Computed values

With r2SCAN, we obtain for the In1 O3 Si1 (10-10) surface [P-31m] a VBM depth below vacuum of 7.88 eV.